Simulation summary

compound  space group  theory  remark  m$_e$* [m_0]
KBaSb  P63/mmc  PBEsol  doubtful: the gap is so narrow that the bands may be inverted  0.27